Computed values

Ti2Hf3GeB8 (P-6m2, no. 187) | PBEsol | bulk modulus: 227 GPa
Rb2Tl2HgMn5Te8 (P21212) | r2SCAN+rVV10 | bulk modulus: 23 GPa
K5InS4 (Pbca) | r2SCAN+rVV10 | bulk modulus: 14 GPa
Li4CoGa2 (R-3m), no spin | r²SCAN | bulk modulus: 42 GPa
NiWB2 (Pnma, no. 62) | r²SCAN | bulk modulus: 326 GPa
AlTaB4 (P6/mmm, no. 191) | r2SCAN+rVV10 | bulk modulus: 242 GPa
YTlTe2 (R-3m, no. 166) | r2SCAN+rVV10 | bulk modulus: 36 GPa
Ni3MgO7 (P6_3, no. 173) | r²SCAN | bulk modulus: 118 GPa